DFT results

## Ca2MnWO6 (P21/c)
PBEsol+DMFT results
maximum long-time d-shell magnetic moment in the paramagnetic phase: 4.750 Bohr magnetons
largest instantaneous d-electron local moment: 4.776 Bohr magnetons

## molybdenum ditelluride (C2/m)
PBEsol+DMFT results
maximum long-time d-shell magnetic moment in the paramagnetic phase: 0.056 Bohr magnetons
largest instantaneous d-electron local moment: 1.752 Bohr magnetons
ratio of the quasiparticle effective mass to the band mass: 1.065